Simulation summary

Calculations on RbTlGeCl5Br [Imm2] with HSE06 yield a highest zone-center phonon frequency of the computed cell of 310.1 cm-1 and a ΔE_mix vs. I4mm Rb2GeCl5Br and I4mm Tl2GeCl5Br of 0.293 meV atom⁻¹.
With PET-OMat-S (machine-learned potential), we obtain for ordered Sn0.5Si0.5C [Cm] a highest zone-center phonon frequency of the computed cell of 970.0 cm-1 and a ΔE_mix vs. Imm2 SiC and Imm2 SnC of 93.73 meV atom⁻¹.
With r2SCAN, we obtain for the calcium titanium platinum oxide Ca2TiPtO6 [I4/m] a highest zone-center phonon frequency of the computed cell of 820.8 cm-1.
Calculations on W2Ga [Fmmm] with PBEsol yield a highest zone-center phonon frequency of the computed cell of 227.3 cm-1.
With HISS, we obtain for WC-type ZrSe [P-6m2] a highest zone-center phonon frequency of the computed cell of 262.4 cm-1.
Calculations on the strontium magnesium bismuth antimonide SrMg2BiSb [Cmcm] with HSE06 yield a highest zone-center phonon frequency of the computed cell of 302.6 cm-1.
Calculations on TiSn3O8 [C222] with PBEsol yield a highest zone-center phonon frequency of the computed cell of 758.4 cm-1 and a ΔE_mix vs. I41/amd TiO2 and I41/amd SnO2 of 17.19 meV atom⁻¹.
With r2SCAN, we obtain for Li2CuVS3Se [Cm] a highest zone-center phonon frequency of the computed cell of 497.7 cm-1 and a ΔE_mix vs. R3m Cu3VS3Se and R3m Li3VS3Se of -3.721 meV atom⁻¹.